Calculated properties

DFT-LDA predicts that RbNaCd₂Bi₂ intermetallic (No. 99) has an atomic volume of 31.4 A^3/atom.
r2SCAN+D3(BJ) predicts that Sb₂Se₂S (No. 8) has an atomic volume of 26.1 A^3/atom.